Computed values

## free-standing (011) slab of monoclinic (P21/c) HfO₂ with 8 cation layers, 37 Å² surface cell, 5 H₂O added to each of the top and bottom faces
r2SCAN+rVV10 results
remark: not checked against measurements; some molecules are loosely bound and turn easily; sensitive to the arrangement of H
magnitude of the vacuum-level offset between the two faces: 0.02 eV
IP − IP_bare (each from the bulk valence band edge and averaged over both faces): -0.90 eV